DFT results

Sc₂AgZn [P4/mmm] by r2SCAN meta-GGA → ρ0λ within the basal plane 11.76 10⁻¹⁶ Ω m², ρλ along the c-axis 21.68 10⁻¹⁶ Ω m²
CaMgBiH [P4/nmm] by HSE06 hybrid DFT → lowest q = 0 optical phonon frequency ν_opt (minus sign if imaginary) 66.74 cm^-1
SnTi₂O [Cmmm] by r2SCAN meta-GGA (remark: without LO-TO splitting) → highest-frequency Γ mode without LO–TO splitting 520 cm^-1
Ti2CuAl3 [Pm] by HSE06 hybrid DFT → bulk elastic modulus 118 GPa
Cs₂LiYI₆ [Fm3̄m] by N12 → cell volume per atom 42.5 Å3/atom
RbBaHgSb [F4̄3m] by DFT (PBEsol) → hole effective mass mh* harmonically averaged over directions 0.378 m0, Voigt–Reuss–Hill shear modulus 15.21 GPa, Hill Young's modulus EH 37.87 GPa, elastic tensor component C11 39.69 GPa, elastic tensor component C12 17.20 GPa
GaAl₃As₂Bi₂ [P3m1], in the GaAl₃As₂Sb₂ lattice by r2SCAN meta-GGA → lowest q = 0 optical phonon frequency ν_opt (minus sign if imaginary) 30.43 cm^-1
Mg₅Y [Cmmm], [001]–[100] shear strain: +2.4% by HSE06 hybrid DFT → calculated band gap Eg 0.00 eV
Mg₃Mn₂HgSe₆ [P3m1] by DFT (PBEsol) (remark: not the ground state; without LO-TO splitting) → highest-frequency Γ mode without LO–TO splitting 306 cm^-1
SrPd₂Ga₃ [P6/mmm] by r2SCAN meta-GGA (remark: doubtful) → c-axis Drude plasma frequency 5.465 eV
BaSrLuBiO₆ [F4̄3m] by r²SCAN+D3(BJ) → electron effective mass m* 0.32 m0
C15 TiCo₂, [001]–[110] shear strain: +1.8% by HSE06 hybrid DFT → calculated band gap Eg 0.00 eV
TiNb₇ [P4/mmm] by DFT (PBEsol) → cell volume per atom 17.4 Å3/atom
Ti₄Co₂Al₃Ga₃ [I4/mmm] by r²SCAN+SOC → density of electronic states g(E) within roughly 0.4 eV on either side of the Fermi level 0.626 states/eV per atom, largest atomic spin magnetic moment 0.689 μ_B, largest orbital moment magnitude on any atom 0.022 μ_B
CsZnAgSe₂ [Cmme] by DFT (PBEsol) → formation energy per atom -0.71 eV per atom
Hf2ZrSe2Te4 [P3m1], -1.6% uniaxial strain along [11-20] by r²SCAN+D3(BJ) → density of electronic states g(E) within roughly 0.2 eV on either side of the Fermi level 0.164 states/eV per atom, E_strained − E_unstrained 2.113 meV/atom, stress along the uniaxial loading direction (positive for tension) -1.336 GPa
Li₄SrSb₂ [R3̄m] by DFT-LDA → hole effective mass mh* harmonically averaged over directions 0.284 m0
B₄PNSb₂ [R3m] by DFT (PBEsol) → cell volume per atom 13.4 Å3/atom
Sc₄Zr₂ZnGaC₂ [I4/mmm] by r²SCAN-L → formation energy per atom -0.63 eV per atom
Cd5STe4 [R3m] by CHGNet 0.3.0 (machine-learned potential) → cell volume per atom 34.1 Å3/atom
Hf₂TiPt₉ [P3̄m1], (0001) biaxial strain, ε = -2.25% by r²SCAN+rVV10 → density of electronic states g(E) within roughly 0.4 eV on either side of the Fermi level 0.394 states/eV per atom, E_strained − E_unstrained 27.63 meV/atom, mean in-plane stress (negative in compression) -13.31 GPa
Cs₂K₂Mg₄SbAs₃ [I4mm] by HSE06 hybrid DFT → cell length a 6.606 angstrom, c-axis lattice parameter 17.09 angstrom, crystallographic density Dx 3.506 g/cc, nearest-neighbor distance averaged over all atoms 3.024 angstrom, shortest Sb nearest-neighbour distance 2.887 angstrom, largest Sb–ligand distance in the first coordination shell 2.887 angstrom
BaAgZnAl₂ [Imm2] by BLYP → density of electronic states g(E) within roughly 0.2 eV on either side of the Fermi level 0.637 states/eV per atom
ordered Hf₀.₂₅Zr₀.₇₅Au₂ [Immm] by r²SCAN+SOC → calculated band gap Eg 0.00 eV